Relaxed structures from a DFT study of the etch step (*N)2(*NH)Si(CH3) + HCl(g) → (*N)2(*NH)SiCl + CH4(g) (HCl replacing CH3) on β-Si3N4(0001) with 6.0 NH2 and 6.0 NH per nm²

They can include metastable forms, forms that only their symmetry keeps from distorting, and reference structures, such as a clean host or a free molecule. Many lattices were held, and may come from another functional. Learned potentials proposed many of the starting structures, and made any amorphous part.

A slab (1 C, 1 Cl, 47 H, 68 N and 45 Si atoms), relaxed in r2SCAN+rVV10 with the first 60 atoms held:
162
Lattice="13.1581 0 0 -6.5791 11.3953 0 0 0 25" pbc="T T F"
H 10.907 0.976 6
H 6.859 1.361 6
H 1.971 1.461 6
H 4.328 4.775 6
H 0.28 5.159 6
H 8.55 5.26 6
H -2.251 8.573 6
H 6.859 8.958 6
H 1.971 9.058 6
H 4.546 1.866 6.36
H -0.657 2.727 6.36
H 9.269 3.005 6.359
H -2.033 5.664 6.36
H 5.922 6.525 6.36
H 2.689 6.803 6.359
H 4.546 9.463 6.36
H -0.657 10.323 6.36
H -3.89 10.602 6.359
N 8.772 0 7.197
Si 10.487 0.212 7.197
Si 7.731 1.379 7.197
Si 1.52 2.207 7.197
N -0.203 2.392 7.197
N 4.609 2.426 7.197
N 8.752 2.779 7.197
N 2.193 3.798 7.197
Si 3.908 4.011 7.197
Si 1.152 5.177 7.197
Si 8.099 6.006 7.197
N -1.97 6.225 7.197
N 6.376 6.191 7.197
N 2.173 6.577 7.197
N -4.386 7.597 7.197
Si -2.672 7.809 7.197
Si 7.731 8.975 7.197
Si 1.52 9.804 7.197
N -0.203 9.989 7.197
N 4.609 10.023 7.197
N -4.406 10.375 7.197
N 4.386 0 8.649
N 10.985 1.02 8.649
N 1.97 1.372 8.649
N 6.783 1.406 8.649
Si 5.059 1.591 8.649
Si -1.152 2.42 8.649
Si 9.251 3.586 8.649
N -2.193 3.799 8.649
N 4.406 4.818 8.649
N 0.203 5.205 8.649
N 8.549 5.171 8.649
Si -1.52 5.389 8.649
Si 5.427 6.218 8.649
Si 2.672 7.384 8.649
N 4.386 7.597 8.649
N -2.173 8.617 8.649
N 1.97 8.969 8.649
N 6.782 9.003 8.649
Si 5.059 9.188 8.649
Si -1.152 10.017 8.649
Si -3.908 11.183 8.649
N 8.772 0 10.129
Si 10.493 0.199 10.102
Si 7.74 1.39 10.101
Si 1.508 2.211 10.097
N -0.217 2.388 10.098
N 4.615 2.413 10.095
N 8.761 2.792 10.093
N 2.192 3.8 10.125
Si 3.913 4.001 10.1
Si 1.158 5.192 10.1
Si 8.086 6.007 10.102
N -1.964 6.21 10.093
N 6.361 6.189 10.093
N 2.18 6.592 10.094
N -4.385 7.597 10.128
Si -2.665 7.797 10.102
Si 7.737 8.984 10.101
Si 1.504 9.805 10.102
N -0.22 9.991 10.095
N 4.617 10.009 10.093
N -4.403 10.392 10.093
N 6.791 9.002 11.548
N 10.989 1.001 11.557
N 1.961 1.379 11.562
N 6.796 1.417 11.554
Si 5.078 1.584 11.552
Si -1.169 2.405 11.555
Si 9.247 3.603 11.555
N -2.191 3.798 11.648
N 4.409 4.804 11.551
N 0.213 5.221 11.552
N 8.532 5.174 11.554
Si -1.507 5.389 11.556
Si 5.418 6.207 11.555
Si 2.667 7.404 11.555
N 4.385 7.595 11.645
N -2.17 8.599 11.555
N 1.951 8.975 11.556
Si 5.075 9.182 11.554
Si -1.165 10.002 11.558
Si -3.912 11.188 11.557
N 4.385 0.001 11.651
N -0.162 2.415 12.945
N 4.566 2.463 12.927
N 8.755 2.725 12.934
N 6.417 6.206 12.941
N -2.015 6.256 12.936
N 2.166 6.534 12.938
N -0.158 10.014 12.938
N 4.562 10.049 12.932
N -4.422 10.311 12.916
Si 10.477 0.224 13.022
Si 7.726 1.364 13.017
Si 1.523 2.248 12.981
Si 3.899 4.034 13.014
Si 1.136 5.176 13.015
Si 8.115 6.002 13.021
Si -2.688 7.828 13.022
Si 7.715 8.953 13.016
Si 1.536 9.805 13.021
N 2.192 3.812 13.142
N 8.77 0 13.182
N 8.767 7.591 13.178
H 9.51 2.682 13.62
H -0.505 3.087 13.634
H -2.427 5.623 13.623
H 2.917 6.494 13.629
H 6.082 6.89 13.622
H 4.167 9.415 13.627
H -0.512 10.673 13.631
H 4.314 1.84 13.688
H -3.758 10.374 13.684
N 10.918 1.121 14.43
N 6.728 1.313 14.426
N 4.315 4.915 14.436
N 0.151 5.076 14.426
N 8.682 5.17 14.425
N -2.245 8.72 14.431
N 6.708 8.874 14.418
N 2.092 8.977 14.43
H 11.901 1.287 14.598
H 6.136 2.109 14.619
H 8.373 4.219 14.57
H 5.289 5.13 14.595
H -0.514 5.815 14.606
H 1.775 8.028 14.578
H -1.264 8.904 14.589
H 6.082 9.654 14.568
Cl 2.025 1.325 14.805
H 10.452 0.82 15.277
H 7.197 1 15.266
H 3.859 4.585 15.278
H 0.63 4.781 15.267
H 8.643 5.707 15.282
H -2.712 8.439 15.283
H 7.212 8.652 15.267
H 2.06 9.518 15.284
H -1.918 11.083 16.07
H -0.444 10.514 16.886
C -1.369 11.079 17.01
H 5.445 0.709 17.298
H -1.972 10.616 17.792

A slab (1 C, 1 Cl, 47 H, 68 N and 45 Si atoms), relaxed in r2SCAN+rVV10 with the first 60 atoms held:
162
Lattice="13.1581 0 0 -6.5791 11.3953 0 0 0 25" pbc="T T F"
H 10.907 0.976 6
H 6.859 1.361 6
H 1.971 1.461 6
H 4.328 4.775 6
H 0.28 5.159 6
H 8.55 5.26 6
H -2.251 8.573 6
H 6.859 8.958 6
H 1.971 9.058 6
H 4.546 1.866 6.36
H -0.657 2.727 6.36
H 9.269 3.005 6.359
H -2.033 5.664 6.36
H 5.922 6.525 6.36
H 2.689 6.803 6.359
H 4.546 9.463 6.36
H -0.657 10.323 6.36
H -3.89 10.602 6.359
N 8.772 0 7.197
Si 10.487 0.212 7.197
Si 7.731 1.379 7.197
Si 1.52 2.207 7.197
N -0.203 2.392 7.197
N 4.609 2.426 7.197
N 8.752 2.779 7.197
N 2.193 3.798 7.197
Si 3.908 4.011 7.197
Si 1.152 5.177 7.197
Si 8.099 6.006 7.197
N -1.97 6.225 7.197
N 6.376 6.191 7.197
N 2.173 6.577 7.197
N -4.386 7.597 7.197
Si -2.672 7.809 7.197
Si 7.731 8.975 7.197
Si 1.52 9.804 7.197
N -0.203 9.989 7.197
N 4.609 10.023 7.197
N -4.406 10.375 7.197
N 4.386 0 8.649
N 10.985 1.02 8.649
N 1.97 1.372 8.649
N 6.783 1.406 8.649
Si 5.059 1.591 8.649
Si -1.152 2.42 8.649
Si 9.251 3.586 8.649
N -2.193 3.799 8.649
N 4.406 4.818 8.649
N 0.203 5.205 8.649
N 8.549 5.171 8.649
Si -1.52 5.389 8.649
Si 5.427 6.218 8.649
Si 2.672 7.384 8.649
N 4.386 7.597 8.649
N -2.173 8.617 8.649
N 1.97 8.969 8.649
N 6.782 9.003 8.649
Si 5.059 9.188 8.649
Si -1.152 10.017 8.649
Si -3.908 11.183 8.649
Si 10.496 0.2 10.102
Si 7.741 1.388 10.099
Si 1.506 2.208 10.102
N -0.219 2.389 10.097
N 4.616 2.414 10.095
N 8.76 2.791 10.094
N 2.192 3.798 10.127
Si 3.911 4.001 10.1
Si 1.158 5.189 10.101
Si 8.085 6.006 10.102
N -1.962 6.211 10.094
N 6.36 6.189 10.094
N 2.18 6.59 10.094
N -4.386 7.596 10.131
Si -2.666 7.796 10.101
Si 7.738 8.986 10.101
Si 1.507 9.804 10.101
N -0.218 9.989 10.094
N 4.618 10.009 10.094
N -4.398 10.388 10.092
N 2.196 11.394 10.13
Si 5.079 1.584 11.548
N 10.992 1.001 11.559
N 1.958 1.374 11.553
N 6.797 1.408 11.552
Si -1.161 2.407 11.562
Si 9.247 3.602 11.555
N 4.405 4.804 11.552
N 0.215 5.218 11.554
N 8.532 5.175 11.555
Si -1.505 5.386 11.557
Si 5.415 6.206 11.556
Si 2.666 7.398 11.555
N 4.385 7.596 11.648
N -2.168 8.599 11.554
N 1.95 8.971 11.555
N 6.793 9.015 11.554
Si 5.074 9.183 11.556
Si -1.163 10.003 11.554
Si -3.911 11.194 11.554
N 4.388 0 11.651
N -2.192 3.797 11.65
N -0.156 2.423 12.949
N 4.584 2.471 12.924
N 8.749 2.725 12.935
N 6.42 6.214 12.938
N -2.017 6.254 12.938
N 2.17 6.523 12.937
N -0.16 10.011 12.938
N 4.556 10.047 12.938
N -4.406 10.321 12.929
Si 10.471 0.225 13.021
Si 7.726 1.361 13.012
Si 1.542 2.196 13.024
Si 3.895 4.032 13.017
Si 1.146 5.156 13.016
Si 8.116 6.008 13.018
Si -2.685 7.826 13.018
Si 7.721 8.963 13.018
Si 1.535 9.8 13.019
N 2.197 3.795 13.16
N 8.769 7.598 13.181
N 2.187 11.39 13.181
H 9.51 2.667 13.614
H -0.475 3.142 13.603
H -2.441 5.621 13.618
H 2.924 6.485 13.624
H 6.085 6.899 13.618
H 4.137 9.411 13.617
H -3.676 10.292 13.639
H -0.514 10.671 13.629
H 4.435 1.859 13.716
N 10.897 1.143 14.414
N 6.731 1.317 14.438
N 4.335 4.915 14.431
N 0.144 5.068 14.417
N 8.684 5.177 14.422
N -2.243 8.727 14.428
N 6.716 8.888 14.422
N 2.094 8.969 14.425
H 11.858 1.436 14.517
H 6.04 9.629 14.545
C 1.947 1.323 14.639
H 8.394 4.218 14.553
H 5.308 5.144 14.578
H -0.539 5.796 14.57
H 1.779 8.019 14.565
H -1.257 8.903 14.567
H 2.94 0.875 14.723
H 6.223 2.165 14.653
H 1.228 0.522 14.837
H 10.492 0.856 15.293
H 7.242 1.006 15.256
H 3.868 4.643 15.285
H 0.599 4.787 15.275
H 8.626 5.707 15.282
H -2.677 8.392 15.278
H 7.215 8.696 15.28
H 2.057 9.506 15.281
H 1.887 2.1 15.414
H 0.313 1.692 16.488
Cl -0.443 2.29 17.339

A slab (1 C, 1 Cl, 47 H, 68 N and 45 Si atoms), relaxed in r2SCAN+rVV10 with the first 60 atoms held:
162
Lattice="13.1581 0 0 -6.5791 11.3953 0 0 0 25" pbc="T T F"
H 10.907 0.976 6
H 6.859 1.361 6
H 1.971 1.461 6
H 4.328 4.775 6
H 0.28 5.159 6
H 8.55 5.26 6
H -2.251 8.573 6
H 6.859 8.958 6
H 1.971 9.058 6
H 4.546 1.866 6.36
H -0.657 2.727 6.36
H 9.269 3.005 6.359
H -2.033 5.664 6.36
H 5.922 6.525 6.36
H 2.689 6.803 6.359
H 4.546 9.463 6.36
H -0.657 10.323 6.36
H -3.89 10.602 6.359
N 8.772 0 7.197
Si 10.487 0.212 7.197
Si 7.731 1.379 7.197
Si 1.52 2.207 7.197
N -0.203 2.392 7.197
N 4.609 2.426 7.197
N 8.752 2.779 7.197
N 2.193 3.798 7.197
Si 3.908 4.011 7.197
Si 1.152 5.177 7.197
Si 8.099 6.006 7.197
N -1.97 6.225 7.197
N 6.376 6.191 7.197
N 2.173 6.577 7.197
N -4.386 7.597 7.197
Si -2.672 7.809 7.197
Si 7.731 8.975 7.197
Si 1.52 9.804 7.197
N -0.203 9.989 7.197
N 4.609 10.023 7.197
N -4.406 10.375 7.197
N 4.386 0 8.649
N 10.985 1.02 8.649
N 1.97 1.372 8.649
N 6.783 1.406 8.649
Si 5.059 1.591 8.649
Si -1.152 2.42 8.649
Si 9.251 3.586 8.649
N -2.193 3.799 8.649
N 4.406 4.818 8.649
N 0.203 5.205 8.649
N 8.549 5.171 8.649
Si -1.52 5.389 8.649
Si 5.427 6.218 8.649
Si 2.672 7.384 8.649
N 4.386 7.597 8.649
N -2.173 8.617 8.649
N 1.97 8.969 8.649
N 6.782 9.003 8.649
Si 5.059 9.188 8.649
Si -1.152 10.017 8.649
Si -3.908 11.183 8.649
Si 10.495 0.199 10.102
Si 7.741 1.387 10.099
Si 1.506 2.208 10.103
N -0.219 2.39 10.095
N 4.616 2.414 10.095
N 8.759 2.792 10.094
N 2.192 3.798 10.129
Si 3.911 4.001 10.101
Si 1.158 5.189 10.101
Si 8.084 6.006 10.102
N -1.962 6.211 10.094
N 6.359 6.188 10.095
N 2.181 6.59 10.094
N -4.386 7.596 10.131
Si -2.665 7.797 10.101
Si 7.738 8.987 10.102
Si 1.507 9.804 10.102
N -0.218 9.989 10.094
N 4.619 10.01 10.094
N -4.398 10.388 10.092
N 2.195 11.394 10.131
Si 5.08 1.583 11.548
N 4.389 0 11.649
N 10.99 1.002 11.557
N 1.955 1.374 11.557
N 6.798 1.41 11.552
Si -1.165 2.41 11.556
Si 9.244 3.603 11.555
N 10.963 3.8 11.645
N 4.406 4.802 11.555
N 0.215 5.218 11.554
N 8.529 5.175 11.556
Si -1.505 5.387 11.556
Si 5.416 6.205 11.557
Si 2.668 7.399 11.555
N 4.386 7.596 11.647
N -2.167 8.598 11.554
N 1.951 8.971 11.555
N 6.795 9.017 11.556
Si 5.076 9.184 11.556
Si -1.163 10.002 11.554
Si -3.91 11.195 11.553
N -0.164 2.433 12.939
N 4.579 2.464 12.925
N 8.752 2.724 12.935
N 6.419 6.215 12.94
N -2.017 6.253 12.938
N 2.174 6.52 12.935
N -0.158 10.013 12.936
N 4.557 10.047 12.936
N -4.397 10.315 12.927
Si 10.475 0.226 13.021
Si 7.727 1.36 13.013
Si 1.531 2.2 13.025
Si 3.895 4.028 13.019
Si 1.147 5.157 13.015
Si 8.115 6.007 13.02
Si -2.684 7.826 13.018
Si 7.724 8.962 13.02
Si 1.537 9.801 13.019
N 2.197 3.793 13.169
N 8.77 7.597 13.182
N 2.189 11.39 13.181
H 9.511 2.668 13.617
H -0.492 3.132 13.609
H -2.444 5.62 13.616
H 2.928 6.483 13.622
H 6.085 6.904 13.617
H 4.137 9.411 13.616
H -3.666 10.291 13.636
H -0.512 10.671 13.629
H 4.415 1.847 13.71
N 10.906 1.138 14.421
N 6.732 1.317 14.437
N 4.337 4.911 14.433
N 0.148 5.083 14.422
N 8.684 5.175 14.422
N -2.241 8.728 14.425
N 6.721 8.893 14.423
N 2.096 8.968 14.423
H 11.881 1.386 14.524
H 1.249 0.39 14.648
C 1.848 1.305 14.643
H 6.214 2.16 14.645
H 8.39 4.216 14.552
H 5.31 5.145 14.572
H -0.53 5.82 14.555
H 1.783 8.018 14.565
H -1.255 8.905 14.567
H 6.036 9.624 14.556
H 2.878 1.022 14.876
H 10.531 0.785 15.292
H 7.247 1.018 15.258
H 3.885 4.62 15.289
H 0.639 4.866 15.28
H 8.626 5.704 15.282
H -2.684 8.41 15.278
H 7.202 8.684 15.289
H 2.078 9.504 15.28
H 1.505 1.998 15.425
H 0.556 0.243 16.389
Cl 6.397 11.203 17.351

A slab (1 C, 1 Cl, 47 H, 68 N and 45 Si atoms), relaxed in r2SCAN+rVV10 with the first 60 atoms held:
162
Lattice="13.1581 0 0 -6.5791 11.3953 0 0 0 25" pbc="T T F"
H 10.907 0.976 6
H 6.859 1.361 6
H 1.971 1.461 6
H 4.328 4.775 6
H 0.28 5.159 6
H 8.55 5.26 6
H -2.251 8.573 6
H 6.859 8.958 6
H 1.971 9.058 6
H 4.546 1.866 6.36
H -0.657 2.727 6.36
H 9.269 3.005 6.359
H -2.033 5.664 6.36
H 5.922 6.525 6.36
H 2.689 6.803 6.359
H 4.546 9.463 6.36
H -0.657 10.323 6.36
H -3.89 10.602 6.359
N 8.772 0 7.197
Si 10.487 0.212 7.197
Si 7.731 1.379 7.197
Si 1.52 2.207 7.197
N -0.203 2.392 7.197
N 4.609 2.426 7.197
N 8.752 2.779 7.197
N 2.193 3.798 7.197
Si 3.908 4.011 7.197
Si 1.152 5.177 7.197
Si 8.099 6.006 7.197
N -1.97 6.225 7.197
N 6.376 6.191 7.197
N 2.173 6.577 7.197
N -4.386 7.597 7.197
Si -2.672 7.809 7.197
Si 7.731 8.975 7.197
Si 1.52 9.804 7.197
N -0.203 9.989 7.197
N 4.609 10.023 7.197
N -4.406 10.375 7.197
N 4.386 0 8.649
N 10.985 1.02 8.649
N 1.97 1.372 8.649
N 6.783 1.406 8.649
Si 5.059 1.591 8.649
Si -1.152 2.42 8.649
Si 9.251 3.586 8.649
N -2.193 3.799 8.649
N 4.406 4.818 8.649
N 0.203 5.205 8.649
N 8.549 5.171 8.649
Si -1.52 5.389 8.649
Si 5.427 6.218 8.649
Si 2.672 7.384 8.649
N 4.386 7.597 8.649
N -2.173 8.617 8.649
N 1.97 8.969 8.649
N 6.782 9.003 8.649
Si 5.059 9.188 8.649
Si -1.152 10.017 8.649
Si -3.908 11.183 8.649
Si 10.496 0.201 10.109
Si 7.743 1.386 10.1
Si 1.504 2.202 10.109
N -0.22 2.393 10.104
N 4.618 2.409 10.1
N 8.756 2.794 10.098
N 2.192 3.796 10.131
Si 3.915 3.994 10.1
Si 1.164 5.185 10.082
Si 8.088 6.007 10.107
N -1.958 6.214 10.095
N 6.361 6.182 10.09
N 2.177 6.589 10.092
N -4.382 7.598 10.119
Si -2.665 7.801 10.102
Si 7.743 8.986 10.099
Si 1.505 9.807 10.1
N -0.22 9.988 10.096
N 4.622 10.011 10.09
N -4.396 10.392 10.095
N 2.196 11.393 10.12
N 0.213 5.215 11.541
Si -1.518 5.378 11.547
Si 5.41 6.203 11.542
Si 2.674 7.413 11.541
N 6.803 9.002 11.547
Si 5.088 9.177 11.543
N 10.985 0.996 11.569
N 1.959 1.383 11.569
N 6.806 1.408 11.557
Si 5.09 1.576 11.552
Si -1.177 2.403 11.563
Si 9.236 3.613 11.558
N 10.957 3.8 11.629
N 4.399 4.796 11.557
N 8.532 5.189 11.568
N 4.385 7.593 11.622
N -2.158 8.586 11.562
N 1.944 8.969 11.552
Si -1.158 9.996 11.563
Si -3.912 11.196 11.561
N -2.188 11.39 11.655
N -0.165 2.465 12.938
N 4.593 2.457 12.933
N 8.754 2.734 12.939
Si 1.215 5.134 12.918
N 6.393 6.216 12.924
N 2.195 6.519 12.928
N -0.15 10.001 12.945
N 4.58 10.029 12.916
N -4.411 10.314 12.928
Si 10.493 0.194 13.049
Si 7.744 1.364 13.02
Si 3.92 4.017 13.027
N -1.987 6.242 12.956
Si -2.688 7.817 13.026
Si 7.724 8.948 13.02
Si 1.55 9.81 13.021
N 8.777 0.001 13.147
Si 1.515 2.179 13.053
Si 8.08 6.007 13.052
N 2.205 3.782 13.187
N 8.777 7.584 13.157
H 2.975 6.449 13.586
H 6.053 6.883 13.617
H 4.225 9.399 13.633
H -0.497 10.666 13.636
H 4.452 1.842 13.725
H 9.35 2.938 13.739
H -2.308 5.59 13.676
H -3.702 10.316 13.659
H -0.681 2.712 13.783
H -0.347 6.248 14.27
N 6.763 1.309 14.45
N 4.336 4.91 14.443
N 0.23 5.412 14.441
N -2.241 8.702 14.435
N 6.734 8.852 14.425
N 2.129 9.004 14.424
N 11.032 0.774 14.559
H 7.943 4.3 14.618
H 5.306 5.166 14.582
N 8.334 5.232 14.551
H 1.882 8.051 14.63
H -1.272 8.945 14.583
H 6.09 9.598 14.645
H 12.036 0.772 14.689
C 1.851 1.323 14.676
H 6.252 2.149 14.686
H 1.258 0.414 14.782
H -0.482 4.693 14.784
H 2.893 1.049 14.867
H 10.676 1.621 14.991
H 9.233 5.212 15.021
H 0.865 5.588 15.218
H 2.297 9.565 15.246
H 7.281 0.986 15.259
H 3.92 4.565 15.299
H -2.706 8.43 15.291
H 7.189 8.485 15.25
H 1.55 2.031 15.46
Cl -2.026 3.844 15.564

A slab (1 C, 46 H, 68 N and 45 Si atoms), relaxed in r2SCAN+rVV10 with the first 60 atoms held:
160
Lattice="13.1581 0 0 -6.5791 11.3953 0 0 0 25" pbc="T T F"
H 10.907 0.976 6
H 6.859 1.361 6
H 1.971 1.461 6
H 4.328 4.775 6
H 0.28 5.159 6
H 8.55 5.26 6
H -2.251 8.573 6
H 6.859 8.958 6
H 1.971 9.058 6
H 4.546 1.866 6.36
H -0.657 2.727 6.36
H 9.269 3.005 6.359
H -2.033 5.664 6.36
H 5.922 6.525 6.36
H 2.689 6.803 6.359
H 4.546 9.463 6.36
H -0.657 10.323 6.36
H -3.89 10.602 6.359
N 8.772 0 7.197
Si 10.487 0.212 7.197
Si 7.731 1.379 7.197
Si 1.52 2.207 7.197
N -0.203 2.392 7.197
N 4.609 2.426 7.197
N 8.752 2.779 7.197
N 2.193 3.798 7.197
Si 3.908 4.011 7.197
Si 1.152 5.177 7.197
Si 8.099 6.006 7.197
N -1.97 6.225 7.197
N 6.376 6.191 7.197
N 2.173 6.577 7.197
N -4.386 7.597 7.197
Si -2.672 7.809 7.197
Si 7.731 8.975 7.197
Si 1.52 9.804 7.197
N -0.203 9.989 7.197
N 4.609 10.023 7.197
N -4.406 10.375 7.197
N 4.386 0 8.649
N 10.985 1.02 8.649
N 1.97 1.372 8.649
N 6.783 1.406 8.649
Si 5.059 1.591 8.649
Si -1.152 2.42 8.649
Si 9.251 3.586 8.649
N -2.193 3.799 8.649
N 4.406 4.818 8.649
N 0.203 5.205 8.649
N 8.549 5.171 8.649
Si -1.52 5.389 8.649
Si 5.427 6.218 8.649
Si 2.672 7.384 8.649
N 4.386 7.597 8.649
N -2.173 8.617 8.649
N 1.97 8.969 8.649
N 6.782 9.003 8.649
Si 5.059 9.188 8.649
Si -1.152 10.017 8.649
Si -3.908 11.183 8.649
Si 10.495 0.2 10.102
Si 7.741 1.387 10.099
Si 1.506 2.207 10.105
N -0.219 2.389 10.096
N 4.617 2.414 10.095
N 8.759 2.792 10.094
N 2.192 3.798 10.127
Si 3.911 4.001 10.1
Si 1.158 5.188 10.101
Si 8.085 6.006 10.102
N -1.963 6.211 10.094
N 6.36 6.189 10.095
N 2.181 6.59 10.094
N -4.386 7.596 10.13
Si -2.665 7.796 10.101
Si 7.739 8.987 10.101
Si 1.506 9.804 10.102
N -0.218 9.989 10.094
N 4.619 10.009 10.095
N -4.397 10.388 10.093
N 2.195 11.393 10.13
Si 5.079 1.584 11.548
N 4.388 0 11.649
N 10.989 1.002 11.557
N 1.955 1.375 11.559
N 6.798 1.411 11.552
Si -1.163 2.409 11.559
Si 9.246 3.603 11.554
N 10.963 3.799 11.645
N 4.406 4.803 11.554
N 0.214 5.217 11.553
N 8.53 5.175 11.556
Si -1.505 5.386 11.556
Si 5.415 6.205 11.556
Si 2.668 7.398 11.555
N 4.386 7.596 11.648
N -2.167 8.598 11.554
N 1.952 8.971 11.556
N 6.795 9.014 11.554
Si 5.076 9.183 11.556
Si -1.164 10.003 11.554
Si -3.912 11.197 11.554
N -0.165 2.424 12.944
N 4.582 2.466 12.925
N 8.751 2.726 12.936
N 6.419 6.213 12.94
N -2.017 6.251 12.938
N 2.174 6.519 12.936
N -0.157 10.013 12.936
N 4.562 10.05 12.937
N -4.402 10.317 12.926
Si 10.475 0.226 13.019
Si 7.726 1.361 13.012
Si 1.531 2.19 13.037
Si 3.892 4.028 13.017
Si 1.147 5.153 13.013
Si 8.115 6.007 13.019
Si -2.683 7.825 13.018
Si 7.724 8.962 13.018
Si 1.537 9.802 13.018
N 2.195 3.791 13.164
N 8.771 7.596 13.182
N 2.19 11.392 13.183
H 9.512 2.673 13.615
H -0.496 3.118 13.616
H -2.438 5.618 13.619
H 2.931 6.474 13.619
H 6.083 6.899 13.618
H 4.147 9.415 13.62
H -3.682 10.308 13.647
H -0.511 10.673 13.628
H 4.395 1.845 13.702
N 10.903 1.131 14.427
N 6.731 1.315 14.435
N 4.335 4.913 14.43
N 0.147 5.081 14.421
N 8.677 5.177 14.427
N -2.238 8.721 14.429
N 6.72 8.891 14.424
N 2.095 8.969 14.425
H 11.878 1.358 14.567
H 6.198 2.151 14.638
H 8.379 4.219 14.557
H 5.311 5.136 14.568
H -0.523 5.826 14.557
H 1.789 8.014 14.556
H -1.252 8.898 14.572
H 6.056 9.642 14.551
C 1.888 1.318 14.655
H 1.242 0.447 14.781
H 2.916 0.982 14.818
H 10.468 0.813 15.284
H 7.239 1.018 15.259
H 3.887 4.613 15.286
H 0.641 4.862 15.276
H 8.605 5.708 15.285
H -2.68 8.398 15.28
H 7.225 8.701 15.28
H 2.045 9.5 15.284
H 1.655 2.049 15.442

A slab (1 C, 1 Cl, 47 H, 68 N and 45 Si atoms), relaxed in r2SCAN+rVV10 with the first 60 atoms held:
162
Lattice="13.1581 0 0 -6.5791 11.3953 0 0 0 25" pbc="T T F"
H 10.907 0.976 6
H 6.859 1.361 6
H 1.971 1.461 6
H 4.328 4.775 6
H 0.28 5.159 6
H 8.55 5.26 6
H -2.251 8.573 6
H 6.859 8.958 6
H 1.971 9.058 6
H 4.546 1.866 6.36
H -0.657 2.727 6.36
H 9.269 3.005 6.359
H -2.033 5.664 6.36
H 5.922 6.525 6.36
H 2.689 6.803 6.359
H 4.546 9.463 6.36
H -0.657 10.323 6.36
H -3.89 10.602 6.359
N 8.772 0 7.197
Si 10.487 0.212 7.197
Si 7.731 1.379 7.197
Si 1.52 2.207 7.197
N -0.203 2.392 7.197
N 4.609 2.426 7.197
N 8.752 2.779 7.197
N 2.193 3.798 7.197
Si 3.908 4.011 7.197
Si 1.152 5.177 7.197
Si 8.099 6.006 7.197
N -1.97 6.225 7.197
N 6.376 6.191 7.197
N 2.173 6.577 7.197
N -4.386 7.597 7.197
Si -2.672 7.809 7.197
Si 7.731 8.975 7.197
Si 1.52 9.804 7.197
N -0.203 9.989 7.197
N 4.609 10.023 7.197
N -4.406 10.375 7.197
N 4.386 0 8.649
N 10.985 1.02 8.649
N 1.97 1.372 8.649
N 6.783 1.406 8.649
Si 5.059 1.591 8.649
Si -1.152 2.42 8.649
Si 9.251 3.586 8.649
N -2.193 3.799 8.649
N 4.406 4.818 8.649
N 0.203 5.205 8.649
N 8.549 5.171 8.649
Si -1.52 5.389 8.649
Si 5.427 6.218 8.649
Si 2.672 7.384 8.649
N 4.386 7.597 8.649
N -2.173 8.617 8.649
N 1.97 8.969 8.649
N 6.782 9.003 8.649
Si 5.059 9.188 8.649
Si -1.152 10.017 8.649
Si -3.908 11.183 8.649
Si 10.49 0.197 10.086
Si 7.737 1.381 10.1
Si 1.511 2.208 10.104
N -0.217 2.392 10.095
N 4.618 2.413 10.097
N 8.761 2.786 10.098
N 2.193 3.798 10.123
Si 3.913 4 10.102
Si 1.163 5.19 10.099
Si 8.084 6.008 10.101
N -1.962 6.215 10.091
N 6.358 6.186 10.097
N 2.181 6.594 10.097
N 8.771 7.595 10.122
Si -2.669 7.799 10.1
Si 7.738 8.985 10.104
Si 1.504 9.799 10.108
N -0.22 9.988 10.093
N 4.623 10.012 10.1
N -4.401 10.388 10.092
N 2.196 11.391 10.123
N 10.976 1.022 11.537
Si -1.163 2.424 11.547
Si 9.246 3.606 11.549
N 0.216 5.209 11.55
Si -1.5 5.396 11.55
N 1.945 1.372 11.56
N 6.796 1.389 11.551
Si 5.078 1.579 11.551
N -2.192 3.809 11.643
N 4.401 4.801 11.555
N 8.54 5.182 11.556
Si 5.41 6.202 11.558
Si 2.663 7.409 11.563
N -2.174 8.599 11.55
N 1.952 8.981 11.564
N 6.799 9.002 11.558
Si 5.085 9.179 11.561
Si -1.168 10.003 11.552
Si -3.919 11.192 11.557
N -2.199 11.394 11.648
N 4.386 7.598 11.655
Si 10.429 0.2 12.939
N 4.588 2.468 12.927
N 8.735 2.726 12.925
N 6.414 6.198 12.943
N -2.006 6.263 12.933
N 2.165 6.523 12.937
N -0.165 9.996 12.926
N 4.598 10.081 12.935
N -4.42 10.321 12.931
Si 7.71 1.361 13.026
Si 1.533 2.184 13.041
N -0.182 2.429 12.96
Si 3.889 4.026 13.022
Si 1.151 5.157 13.009
Si 8.11 6.019 13.011
Si -2.681 7.835 13.021
Si 7.714 8.961 13.038
Si 1.523 9.783 13.058
N 2.187 3.785 13.153
N -4.381 7.595 13.165
N 2.18 11.393 13.162
H -0.447 3.218 13.562
H 2.904 6.504 13.639
H 6.09 6.902 13.613
H 4.442 1.858 13.721
H -2.334 5.622 13.651
H 4.368 9.496 13.737
H -3.72 10.343 13.668
H -0.557 10.564 13.673
H 9.005 3.21 13.774
H 11.992 1.404 14.203
N 11.051 1.03 14.426
N 4.31 4.908 14.435
N 0.141 5.062 14.414
N -2.241 8.713 14.438
N 6.75 8.818 14.446
N 6.77 1.33 14.467
N 8.604 5.165 14.456
N 1.945 9.022 14.507
H 5.263 5.2 14.589
H -0.461 5.854 14.596
H 1.786 8.038 14.649
C 1.88 1.314 14.657
H 10.472 1.81 14.727
H 6.223 2.133 14.738
H -1.262 8.842 14.655
H 1.23 0.45 14.805
H 2.908 0.973 14.813
H 7.923 4.506 14.818
H 6.09 9.499 14.81
H 11.084 0.29 15.225
H 8.855 5.797 15.208
H 7.213 8.374 15.228
H 2.599 9.423 15.178
H 7.202 0.879 15.263
H 3.828 4.676 15.291
H 0.64 4.796 15.255
H -2.778 8.502 15.268
H 1.663 2.047 15.446
Cl 4.432 10.224 16.388
